Simulation summary

## O-site C with added H close to the a-SiO2/a-InGaZnO4 interface, distance from interface 1 into the amorphous SiO2: 1.2 Å
DFT-r2SCAN results
remark: one site in one model; includes a wider rearrangement of the stack; an unsure charge correction; its depth differs with its charge; the passivant doesn't stay bonded at the defect; not checked against measurements
E_bind (> 0 if bound) relative to interstitial H 4.1 Å into amorphous SiO2, EF at VBM (a-InGaZnO4): -0.11 eV